{"compound": "ReIrSi2", "space_group": "P21", "system": "(101) surface", "method": "r2SCAN meta-GGA", "workfunction [eV]": 5.3}
{"compound": "Mn4ScN5", "space_group": "R-3m", "method": "r2SCAN meta-GGA", "mean atomic volume [Å^3/atom]": 10}
{"compound": "Ni4BeHg2Zn2", "space_group": "I4/mmm", "method": "r2SCAN meta-GGA", "remark": "the magnetic order is undecided", "magnetic moment [μ_B/atom]": 0.0}
{"compound": "Np2P2H", "space_group": "Ibam", "method": "r2SCAN meta-GGA", "formation energy per atom [eV atom⁻¹]": -1.2}
{"compound": "Hf5TiN5", "space_group": "C2/m", "method": "r2SCAN meta-GGA", "theoretical band gap Eg [eV]": 0.0}
{"compound": "BaCu4Si", "space_group": "P-6m2", "method": "r2SCAN meta-GGA", "magnetic moment [μ_B/atom]": 0.0}
{"compound": "NbPt2", "space_group": "Immm", "method": "r2SCAN meta-GGA", "K0 [GPa]": 264}
{"compound": "BaLa9Al2N8", "space_group": "P4mm", "method": "DFT (PBEsol)", "300 K nanowire resistivity for a square cross section 8 nm on a side [μΩ·cm]": 110.5}
{"compound": "YScBe7", "space_group": "R-3m", "method": "r2SCAN meta-GGA", "G [GPa]": 78, "tensile modulus [GPa]": 185}
{"compound": "Ni2Pt3", "space_group": "P-1", "method": "r2SCAN meta-GGA", "K0 [GPa]": 231}
{"compound": "Ca3Ag3Zn8(123) slab", "space_group": "Immm", "method": "r2SCAN meta-GGA", "r2SCAN E_ads(NH3, molecular) [eV]": -0.91}
{"compound": "Cr4Sb2O9", "space_group": "C2/c", "method": "r2SCAN+U", "⟨γ⟩_Wulff [J m⁻²]": 0.92, "area fraction of the dominant facet family in the Wulff shape [%]": 44, "flatness of the Wulff polyhedron": 1.79, "elongation of the Wulff shape": 1.06, "sphericity (Wulff construction)": 0.84, "formation energy of a 5 nm nanoparticle [eV atom⁻¹]": -1.963}
{"compound": "PbBi2O4", "space_group": "P1", "method": "optB86b-vdW", "mean atomic volume [Å^3/atom]": 18}
{"compound": "NaNi2AlO6", "space_group": "P2/m", "method": "r2SCAN+U+rVV10", "magnetic moment [μ_B/atom]": 0.0}
{"compound": "hexagonal delafossite copper scandium oxide", "system": "O-site vacancy", "method": "the study of a defect (r2SCAN, against HSE06's band edges)", "mid-gap defect formation enthalpy ΔHf(V_O) under extreme oxygen-poor growth conditions [eV]": 4.07}
{"compound": "Na3C26(BH4)2", "space_group": "P1", "method": "r2SCAN+rVV10", "magnetic moment [μ_B/atom]": 0.0}